compound; space group; case; method; cell volume per atom [Å³ per atom]
ordered Mg₀.₅Zn₀.₅GeO₂; Pm, No. 6; ordered Pm structure with 50% unlike-atom pairs; MACE-MPA-0 (machine-learned potential); 15.4
TaNbAl4; P2; -; GGA-PBEsol; 16.3